Relaxed structures from a DFT study of one Br atom on free-standing graphene with a divacancy whose 4 rim atoms are replaced by O

They can include metastable forms, forms that only their symmetry keeps from distorting, and reference structures, such as a clean host or a free molecule. Many lattices were held, and may come from another functional. Learned potentials proposed many of the starting structures, and made any amorphous part.

A sheet (1 Br, 66 C and 4 O atoms, net moment 0.5 μB), relaxed in r2SCAN+rVV10:
71
Lattice="14.7365 0 0 -7.3683 12.7622 0 0 0 14" pbc="T T F"
C 11.691 0.297 5.649
O 1.863 0.408 5.581
O -0.585 1.821 5.58
C 12.955 2.486 5.644
C -5.595 10.278 5.645
O 7.945 10.943 5.588
O 5.497 12.356 5.59
C -4.332 12.467 5.644
C 4.273 0.37 5.679
C 6.746 0.356 5.703
C 9.223 0.35 5.697
C 11.751 1.722 5.652
C 1.836 1.779 5.655
C 4.293 1.792 5.692
C 6.76 1.772 5.705
C 9.241 1.763 5.692
C 0.615 2.483 5.655
C 3.057 2.494 5.694
C 5.522 2.485 5.708
C 7.997 2.476 5.702
C 10.489 2.451 5.679
C -1.822 3.889 5.679
C 0.625 3.898 5.695
C 3.066 3.908 5.722
C 5.527 3.904 5.72
C 7.991 3.893 5.706
C 10.461 3.875 5.69
C -0.602 4.617 5.694
C 1.845 4.613 5.723
C 4.3 4.611 5.731
C 6.756 4.606 5.717
C 9.222 4.596 5.7
C 11.675 4.598 5.693
C -3.072 6.024 5.701
C -0.616 6.029 5.711
C 1.836 6.033 5.734
C 4.295 6.027 5.738
C 6.749 6.021 5.72
C 9.212 6.02 5.702
C -1.852 6.744 5.706
C 0.61 6.742 5.726
C 3.064 6.737 5.741
C 5.524 6.731 5.731
C 7.976 6.735 5.706
C 10.432 6.74 5.7
C 7.961 8.147 5.692
C -4.315 8.166 5.692
C -1.862 8.168 5.705
C 0.603 8.158 5.725
C 3.06 8.153 5.736
C 5.515 8.15 5.724
C -3.101 8.889 5.692
C -0.631 8.871 5.712
C 1.833 8.86 5.728
C 4.294 8.856 5.726
C 6.735 8.865 5.696
C 9.183 8.875 5.679
C -3.129 10.313 5.68
C -0.637 10.288 5.707
C 1.838 10.279 5.715
C 4.303 10.27 5.701
C 6.744 10.281 5.66
C -4.391 11.042 5.651
C -1.881 11.001 5.694
C 0.6 10.992 5.71
C 3.067 10.972 5.7
C 5.524 10.985 5.662
C -1.862 12.414 5.695
C 0.614 12.408 5.705
C 3.087 12.394 5.684
Br 0.004 0.059 8.42

A sheet (1 Br, 66 C and 4 O atoms), relaxed in r2SCAN+rVV10:
71
Lattice="14.7365 0 0 -7.3683 12.7622 0 0 0 14" pbc="T T F"
O 7.943 10.941 5.568
C 9.224 0.35 5.697
C 11.692 0.298 5.684
O 1.858 0.408 5.723
C 4.277 0.372 5.699
C 6.749 0.357 5.7
C 11.753 1.722 5.691
O -0.58 1.817 5.709
C 1.842 1.782 5.72
C 4.298 1.791 5.705
C 6.764 1.772 5.696
C 9.244 1.763 5.692
C 0.623 2.489 5.718
C 3.062 2.497 5.715
C 5.526 2.485 5.702
C 8.001 2.475 5.692
C 10.49 2.452 5.692
C 12.955 2.488 5.703
C -1.821 3.892 5.709
C 0.628 3.904 5.722
C 3.07 3.91 5.718
C 5.53 3.904 5.703
C 7.995 3.892 5.689
C 10.463 3.875 5.695
C -0.601 4.621 5.72
C 1.847 4.617 5.725
C 4.303 4.612 5.712
C 6.759 4.606 5.693
C 9.224 4.594 5.69
C 11.676 4.6 5.703
C -3.071 6.026 5.709
C -0.617 6.033 5.726
C 1.838 6.037 5.728
C 4.299 6.028 5.717
C 6.754 6.021 5.69
C 9.214 6.019 5.687
C -1.854 6.747 5.723
C 0.611 6.745 5.73
C 3.067 6.739 5.725
C 5.526 6.73 5.708
C 7.98 6.731 5.677
C 10.431 6.741 5.7
C 7.971 8.146 5.678
C -4.32 8.167 5.716
C -1.868 8.173 5.73
C 0.603 8.161 5.728
C 3.061 8.153 5.723
C 5.52 8.15 5.713
C -3.103 8.892 5.733
C -0.633 8.874 5.727
C 1.833 8.861 5.723
C 4.296 8.854 5.716
C 6.739 8.864 5.697
C 9.18 8.863 5.716
C -3.131 10.318 5.721
C -0.638 10.29 5.717
C 1.837 10.28 5.715
C 4.304 10.267 5.703
C 6.749 10.276 5.67
C -1.882 11.003 5.711
C 0.6 10.993 5.712
C 3.068 10.972 5.704
C 5.526 10.978 5.679
C -4.385 11.05 5.721
C -1.861 12.416 5.702
C 0.616 12.409 5.703
C 3.089 12.393 5.695
O 5.505 12.355 5.664
C -4.327 12.459 5.705
C -5.609 10.287 5.831
Br -5.814 10.363 8.432

A sheet (1 Br, 66 C and 4 O atoms, net moment 0.5 μB), relaxed in r2SCAN+rVV10:
71
Lattice="14.7365 0 0 -7.3683 12.7622 0 0 0 14" pbc="T T F"
C 11.694 0.297 5.644
O 1.866 0.407 5.585
O -0.582 1.821 5.586
C 12.958 2.485 5.646
C -5.593 10.277 5.644
O 7.948 10.942 5.584
C -4.388 11.041 5.648
O 5.499 12.355 5.584
C -4.329 12.466 5.643
C 9.225 0.35 5.692
C 4.275 0.37 5.679
C 6.748 0.355 5.699
C 11.754 1.721 5.651
C 1.839 1.778 5.662
C 4.295 1.791 5.698
C 6.763 1.771 5.706
C 9.244 1.762 5.69
C 0.618 2.483 5.663
C 3.059 2.494 5.703
C 5.525 2.484 5.714
C 8 2.475 5.704
C 10.491 2.45 5.679
C -1.82 3.889 5.683
C 0.628 3.898 5.704
C 3.069 3.907 5.735
C 5.53 3.903 5.732
C 7.994 3.892 5.713
C 10.464 3.874 5.692
C -0.599 4.617 5.7
C 1.847 4.613 5.735
C 4.302 4.61 5.745
C 6.759 4.605 5.729
C 9.224 4.596 5.706
C 11.677 4.597 5.695
C -3.069 6.023 5.702
C -0.614 6.028 5.715
C 1.839 6.032 5.745
C 6.752 6.021 5.734
C 9.215 6.019 5.709
C -1.85 6.744 5.707
C 0.613 6.742 5.731
C 5.526 6.73 5.746
C 7.979 6.735 5.716
C 10.434 6.739 5.702
C 5.518 8.15 5.734
C 7.964 8.146 5.699
C -4.312 8.166 5.693
C -1.859 8.167 5.702
C 0.606 8.157 5.726
C 3.063 8.152 5.743
C -3.098 8.888 5.689
C -0.629 8.87 5.709
C 1.836 8.859 5.729
C 4.296 8.855 5.733
C 6.738 8.865 5.703
C 9.185 8.874 5.681
C -3.126 10.312 5.675
C -0.635 10.288 5.7
C 1.84 10.278 5.711
C 4.306 10.269 5.702
C 6.747 10.28 5.662
C -1.879 11 5.687
C 0.602 10.991 5.703
C 3.07 10.971 5.696
C 5.527 10.984 5.661
C -1.86 12.413 5.69
C 0.617 12.408 5.698
C 3.09 12.393 5.679
C 4.298 6.026 5.754
C 3.067 6.737 5.753
Br 0.008 0.006 8.416

A sheet (1 Br, 66 C and 4 O atoms), relaxed in r2SCAN+rVV10:
71
Lattice="14.7365 0 0 -7.3683 12.7622 0 0 0 14" pbc="T T F"
O 7.945 10.94 5.501
O 5.501 12.352 5.524
C 11.695 0.297 5.579
O 1.86 0.407 5.584
C 4.276 0.371 5.603
C 6.75 0.357 5.608
C 9.226 0.351 5.605
C 11.755 1.723 5.589
O -0.579 1.816 5.585
C 1.841 1.786 5.599
C 4.298 1.794 5.607
C 6.765 1.773 5.608
C 9.245 1.764 5.604
C 0.625 2.488 5.6
C 3.065 2.498 5.607
C 5.527 2.487 5.609
C 8.002 2.477 5.607
C 10.492 2.452 5.6
C 12.956 2.488 5.593
C -1.819 3.891 5.603
C 0.63 3.904 5.608
C 3.072 3.912 5.611
C 5.532 3.906 5.608
C 7.996 3.895 5.604
C 10.465 3.876 5.603
C -0.597 4.621 5.608
C 1.85 4.618 5.611
C 4.306 4.614 5.61
C 6.762 4.608 5.603
C 9.226 4.598 5.603
C 11.679 4.599 5.605
C -3.068 6.026 5.608
C -0.611 6.031 5.611
C 1.841 6.037 5.611
C 4.301 6.03 5.605
C 6.755 6.023 5.594
C 9.216 6.021 5.599
C -1.848 6.747 5.61
C 0.616 6.745 5.611
C 3.071 6.74 5.607
C 5.528 6.734 5.595
C 7.981 6.735 5.587
C 10.436 6.742 5.605
C 7.965 8.148 5.573
C -4.311 8.167 5.605
C -1.858 8.169 5.609
C 0.609 8.161 5.608
C 3.067 8.155 5.6
C 5.519 8.152 5.586
C -3.097 8.89 5.606
C -0.626 8.873 5.608
C 1.838 8.862 5.602
C 4.3 8.856 5.59
C 6.741 8.863 5.567
C 9.185 8.875 5.59
C -5.593 10.277 5.573
C -3.124 10.314 5.6
C -0.633 10.29 5.607
C 1.841 10.281 5.596
C 4.305 10.271 5.573
C 6.753 10.277 5.579
C -4.388 11.043 5.586
C -1.877 11.002 5.605
C 0.605 10.993 5.605
C 3.072 10.973 5.583
C 5.522 10.985 5.572
C -1.858 12.415 5.606
C 0.619 12.41 5.607
C 3.091 12.393 5.593
C -4.326 12.465 5.592
Br 6.352 10.619 8.499
